Simulation summary

Calculations on Ba3CaPt [Pm-3m, No. 221] with r2SCAN yield a mean net atomic charge of Ba from Bader analysis of 0.94 e, a mean net atomic charge of Ca from Bader analysis of -1.04 e and a mean net atomic charge of Pt from Bader analysis of -1.79 e.
Calculations on UC10O2N2H10Cl4 [P-1] with HSE06 yield a calculated smallest direct band-gap energy E_g,dir of 3.55 eV, a calculated band-gap energy (incl. SOC) of 3.45 eV and a calculated minimum direct band gap with spin-orbit coupling of 3.50 eV.
Calculations on Ca2Sb2O7 [Fd-3m, No. 227] with r2SCAN yield a mean net atomic charge of Ca from Bader analysis of 1.60 e, a mean net atomic charge of Sb from Bader analysis of 3.13 e and a mean net atomic charge of O from Bader analysis of -1.35 e.
Calculations on Sr2RhPt3Bi4 [P-4m2, No. 115] with r²SCAN+rVV10 yield a real part ε_1 of the complex permittivity for 633 nm light of -1.7 and an imaginary part of the dielectric function at 633 nm of 13.
With r²SCAN+rVV10, we obtain for Na2YSbTe4 [P2/m, No. 10] a V/N of 31.2 Å3/atom.
With r2SCAN, we obtain for Sc2AuZn3 [Pmm2, No. 25] an Im ε_inter at ħω = 3 eV of 8.0 and an Im ε_inter at ħω = 5 eV of 9.8.
With r²SCAN+rVV10, we obtain for InPoI [P21/c] a V/N of 40.0 Å3/atom.
Calculations on Mn2NiPtSb2 [R3m] with r2SCAN yield an elastic modulus c11 of 171 GPa, an elastic modulus c12 of 84.6 GPa, an elastic modulus c13 of 83.0 GPa, an elastic modulus c33 of 183 GPa, an elastic modulus c44 of 42.9 GPa and an elastic modulus c14 of -8.0 GPa.
Calculations on Hf6P2S [C2/m, No. 12] with r2SCAN yield a heat of formation of -1.05 eV per atom.
Calculations on CuTi5S10 [P-1, No. 2] with r2SCAN yield an elastic modulus c11 of 159 GPa, an elastic modulus c12 of 25.0 GPa, an elastic modulus c13 of 32.9 GPa, an elastic modulus c22 of 73.1 GPa, an elastic modulus c23 of 43.8 GPa and an elastic modulus c33 of 114 GPa.
With r²SCAN+rVV10, we obtain for C11H16Cu3N6OS3 [P-1] a C–H nearest-neighbor distance of 1.09 Å, a C–N nearest-neighbor distance of 1.17 Å, an O–N nearest-neighbor distance of 1.30 Å, a C–S nearest-neighbor distance of 1.64 Å, a Cu–N nearest-neighbor distance of 1.85 Å and a Cu–O nearest-neighbor distance of 1.91 Å.
Calculations on Co2MnSn [Fm-3m] with r2SCAN yield an intensity reflection coefficient at 450 nm of 53 %, an intensity reflection coefficient at 550 nm of 49 %, an intensity reflection coefficient at 633 nm of 42 % and an intensity reflection coefficient at 650 nm of 41 %.
Calculations on Li2Mn3TeO8 [C2/c, No. 15] with r²SCAN+U shifted to the HSE06 gap yield a calculated onset–gap separation (E_onset − E_gap) of 0.11 eV, a photon energy at which the direct absorption coefficient reaches 10 μm⁻¹ of 4.32 eV, an α_dir(589 nm) of 0.52 per μm and an ideal PCE at 0.5 μm absorber thickness (direct transitions only) of 17.9 %.
With r²SCAN shifted to the HSE06 gap, we obtain for Ac2HfP2N6 [R-3m, No. 166] a n(E ⊥ c) at 589 nm of 2.61 and a refractive index at 589 nm for light polarized along c of 2.53.
Calculations on Ni(NO3)2·2H2O [P21/c] with r²SCAN+U+rVV10 yield a μ_Ni of 1.72 Bohr magnetons.
With r2SCAN, we obtain for BaCaTaN3 [Cmcm] a mean net atomic charge of Ba from Bader analysis of 1.41 e, a mean net atomic charge of Ca from Bader analysis of 1.44 e, a mean net atomic charge of Ta from Bader analysis of 2.45 e and a mean net atomic charge of N from Bader analysis of -1.77 e.
With r2SCAN, we obtain for BaIrSn3 [I4mm, No. 107] an elastic modulus c11 of 129 GPa, an elastic modulus c12 of 36.7 GPa, an elastic modulus c13 of 52.0 GPa, an elastic modulus c33 of 121 GPa, an elastic modulus c44 of 31.0 GPa and an elastic modulus c66 of 37.3 GPa.
Calculations on TlMn(SeO4)2 [C2/m, No. 12] with r2SCAN yield a V/N of 15.9 Å3/atom.
Calculations on RaAlSi4O3N5 [Cmc2_1, No. 36] with r2SCAN yield a heat of formation of -2.00 eV per atom.
Calculations on Zr2TiZnN [P4/mmm, No. 123] with r2SCAN yield a magnetisation μ_0M of 0.13 T and a spin polarization at the Fermi level of -28 %.
With r2SCAN, we obtain for PtCu2Ag [Cmmm, No. 65] a heat of formation of -0.08 eV per atom.
With r2SCAN, we obtain for U2PS [R-3m, No. 166] a magnetisation μ_0M of 0.69 T and a spin polarization at the Fermi level of 8 %.
Calculations on LiWSbO6 [Pbcn, No. 60] with r2SCAN yield a VB1–VB2 splitting of 0.00 eV.
With r2SCAN, we obtain for Sc2PtGa8 [P4/mmm, No. 123] a mean net atomic charge of Sc from Bader analysis of 1.43 e, a mean net atomic charge of Pt from Bader analysis of -1.43 e and a mean net atomic charge of Ga from Bader analysis of -0.18 e.
With r2SCAN, we obtain for ScMgAg4 [C2/m] an unscreened free-carrier plasma energy ħω_p of 5.34 eV, a lowest principal unscreened plasma frequency of 5.10 eV, a ħω of the lowest plasmon of 9.46 eV, a Q_LSP (−ε′/ε″) at 633 nm of 0.33, a solar absorptance of an opaque sample of 39 % and a visible light transmittance of a 10 nm film of 35 %.
Calculations on CoRhSb2 [Pmma, No. 51] with HSE06 yield a calculated bandgap of 0.00 eV.
Calculations on Cm(OH)2Br [P2_1/m, No. 11] with r2SCAN yield a V/N of 13.3 Å3/atom.
Calculations on LiLa2Fe2Po2O12 [P3] with r²SCAN+U yield a θ_CW of 80 K.
Calculations on BaFeNiAs2 [I-4m2, No. 119] with r2SCAN yield a largest local spin moment inside an integration sphere of 2.73 Bohr magnetons.
Calculations on Ca3Pd4Si4 [Immm] with r2SCAN yield an Im ε_inter at ħω = 0.5 eV of 65, an Im ε_inter at ħω = 0.75 eV of 47, an Im ε_inter at ħω = 1 eV of 30, an Im ε_inter at ħω = 1.25 eV of 26, an Im ε_inter at ħω = 1.5 eV of 17 and an Im ε_inter at ħω = 2 eV of 9.4.
With r2SCAN, we obtain for Ca3In2Sn3 [Cmcm, No. 63] a Ca-3d N(E_F) per eV per Ca atom of 0.45, an In-5s N(E_F) per eV per In atom of 0.13, an In-5p N(E_F) per eV per In atom of 0.34, a Sn-5s N(E_F) per eV per Sn atom of 0.068 and a Sn-5p N(E_F) per eV per Sn atom of 0.42.
With r²SCAN+rVV10, we obtain for HgIn2Se4 [I-4] a m_e* of 0.12 m_e.